compound; space group; system; functional; remark; result; expt.
(001) lithium superoxide surface; #61; 7.4 Å film; PBEsol+D3(BJ); doubtful: it includes the strain energy of another functional's geometry; γ_surf 0.64 J m⁻²; -
(010) As1 Cs1 H1 surface; #12; 11.3 Å film; DFT (r2SCAN); -; ionization potential (IP) 2.09 eV; -
Ga2 Hg1 Se3 Te1; #1; Li-on-Hg substitution (LiHg), 1 in 5; DFT (r2SCAN); -; "lattice parameter a 5.850 Å; b lattice parameter 5.937 Å; cell length c 6.798 Å; mean distance between the dopant and its 4 nearest neighbours 2.603 Å; change in cell volume per atom -1.199 %"; -
B2 Ba1 O6 Sn1; #148; Bi-on-Sn substitution (BiSn), 1 in 4; mTASK; -; "net magnetic moment of the simulation cell (spin only) 1 μB; maximum spin magnetic moment on a single atom 0.196 μB"; -
SrAuAg; P-6m2; (11-20) surface, 11.8 Å film; MACE-MPA-0 (machine-learned potential); -; γ_surf 0.60 J m⁻²; -
(100) B19 TiAu martensite surface; -; 13.8 Å film; PBEsol+DMFT; -; calculated bandgap 0.00 eV; -
cesium magnesium bromide Cs2MgBr4; #139; -; DFT (PBEsol); doubtful; harmonic mean of the directional hole effective masses 1.502 m_e; -
tin lead oxide Sn5PbO8; #10; -; DFT (PBEsol); -; formation enthalpy -1.29 eV/atom; -
Na10SrSn12 intermetallic; #217; neutral H interstitial defect (H_i), 46-atom cell, from the pure elements; vdW-DF-C09; doubtful: it includes the strain energy of another functional's geometry; formation energy 0.73 eV; -
1T-VS2; P-3m1; F substituting for S, 25% F; rVV10; -; "density of states N(E) averaged over approximately E_F ± 0.4 eV 0.710 states/eV per atom; spin polarization around the Fermi energy 57.61 %; net magnetic moment of the simulation cell (spin only) 2.517 μB; maximum spin magnetic moment on a single atom 1.682 μB"; -
magnesium orthosilicate; #141; -; hybrid DFT (HSE06); -; "calculated widest DOS gap near the Fermi level E_F 6.998 eV; calculated energy gap between occupied and unoccupied states 6.998 eV"; Mg2SiO4 (forsterite, Pnma): band gap 8.8 eV (298 K, approximate value)
CaRhSiN; P4/nmm; (100) surface, 7.7 Å film; hybrid DFT (HSE06); doubtful: it includes the strain energy of another functional's geometry; γ_surf 1.41 J m⁻²; -